Calculated properties

| compound | symmetry | system | method | result |
|---|---|---|---|---|
| SiS2 | P21/c, no. 14 | - | HSE06+D3(BJ) | calculated band gap 3.92 eV |
| ZnN6 | C2, no. 5 | +3% strain applied along the [100] axis | DFT-r2SCAN | lowest zone-centre optic mode frequency (negative when imaginary) 59.75 cm^-1; average electronic part of the relative permittivity 2.921; long-wavelength refractive index n∞ averaged over polarisation directions 1.709 |
| Mg2S3O | P21, no. 4 | - | DFT-PBEsol | formation energy -1.16 eV atom⁻¹ |
| Sn2AsSe | R-3m, no. 166 | - | DFT-r2SCAN | V/N 25.2 Å^3/atom |